First-principles data

Calculations on rhombohedral Ba1 F6 Ir1 [R-3m] (+1.5% biaxial strain in the (11-20) plane, other dimensions held) with AM05+SOC (remark: doubtful: the run may have ended in a false, metastable or unconverged electronic or spin state) yield a density of states within about 0.2 eV of the Fermi level of 0.703 states/eV per atom and a largest spin moment on one atom of 0.006 μB.

Calculations on Sn2GeSi [Pmm2] (+1.5% biaxial strain in the (001) plane) with DFT (PBEsol) yield a density of states within about 0.2 eV of the Fermi level of 0.074 states/eV per atom, an energy relative to the unstrained cell of 3.412 meV/atom and a mean in-plane stress, positive in tension of 1.282 GPa.